* amorphous InGaZnO4 of low density (4.75 g/cm³), O atom (bonded to 1 In, 1 Ga and 1 Zn; 3.83 Å from the defect) at interstitial H (charge +1; as a hydroxyl; nearest metals Ga at 2.4 Å, Zn at 2.6 Å, Ga at 3.2 Å, In at 3.2 Å and Ga at 3.4 Å): r2SCAN (remark: not checked against measurements; a learned potential made the glass; includes a lasting rearrangement of the glass; without the cell's charged background, about 0.2 eV higher per unit of positive charge; with the core hole its sign may differ) initial-state O 1s binding-energy shift (relative to its element's mean in the defect-free film) 0.16 eV, initial-state O 1s binding-energy shift (relative to the same atom without the defect) -0.02 eV